Crystal  System  Method  Remark  Result
a-InGaO (In:Ga = 1:2)  Ga atom (bonded to 5 O; 3.01 Å from the defect) at interstitial H (charge -1; as H on metal; nearest metals In at 1.8 Å, In at 1.9 Å, Ga at 2.6 Å, Ga at 3.0 Å and Ga at 3.1 Å)  HSE06 on r2SCAN geometries  such values missed their lab check; a learned potential made the glass; usually not the lowest form at this charge; includes a lasting rearrangement of the glass  quadrupole coupling C_Q of ⁷¹Ga 7.6 MHz
amorphous Ga2O3  Ga atom (bonded to 4 O; 3.40 Å from the defect) at interstitial H (charge -1; as a hydroxyl; nearest metals Ga at 2.5 Å, Ga at 2.6 Å, Ga at 2.9 Å, Ga at 3.2 Å and Ga at 3.2 Å)  r2SCAN meta-GGA  such values missed their lab check; a learned potential made the glass; it may ionize in a larger cell; metals trap two of the electrons  quadrupole coupling C_Q of ⁷¹Ga -17.7 MHz; field-gradient asymmetry η 0.87